Crystal & Space group & Functional & Calculated band gap [eV] \\
\hline
Au3Bi & Pmmn & HSE06 & 0.00 \\